Computed values

At the r2SCAN+rVV10 on rescaled r2SCAN geometries level, Ar trapped at a vacancy in Ta (Im-3m) (remark: not checked against measurements) shows a log₁₀(N_vac/N_host) for a trapped Ar fraction of 0.5 at T = 100 °C of -61.6, a log₁₀(N_vac/N_host) for a trapped Ar fraction of 0.5 at T = 400 °C of -34.6 and a log₁₀(N_vac/N_host) for a trapped Ar fraction of 0.5 at T = 800 °C of -22.1.